{"formula": "stannite-type Cu₂HgSiTe₄", "case": "temperature: 600, bands: hse06, carriers: electrons, doping: 19", "xc": "perturbation theory (r2SCAN)", "ε_inf specified in the AMSET settings": 13.6}
{"formula": "AgAsCuP₃", "sg": "No. 4", "case": "temperature: 600, bands: hse06, carriers: holes, doping: 19", "xc": "perturbation theory (r2SCAN)", "ε_inf specified in the AMSET settings": 14.7}